crystal & symmetry & system & theory & vacuum work function [eV] & measured \\
\hline
monoclinic HfNbN$_{2}$ & C2/m & (010) surface, 6.1 Å thick film & r²SCAN & 3.98 & - \\
MoP4 & C2/c & (001) surface, 11.0 Å film & GGA-PBE & 4.88 & - \\
trigonal W$_{2}$Ag & P$\bar{3}$m1 & (11$\bar{2}$0) surface, 9.3 Å thick film & LDA & 4.95 & - \\
orthorhombic ZrTiSi$_{2}$ & Pmn2$_{1}$ & (100) surface, 5.5 Å thick film & LDA & 4.13 & - \\
orthorhombic TaWMo & Fmm2 & (100) surface, 8.0 Å thick film & GGA-PBEsol & 4.16 & - \\
orthorhombic TaWSi$_{4}$ & Cmmm & (010) surface, 15.9 Å thick film & GGA-PBEsol & 4.32 & - \\
Ge2SiC & P3m1 & (11-20) surface, 3.5 Å film & GGA-PBEsol & 4.45 & - \\
cubic Ti (titanium) & Fm$\bar{3}$m & (110) surface, 17.2 Å thick film & r²SCAN & 3.29 & Ti (phase not stated): work function 4.53 eV (thermionic) \\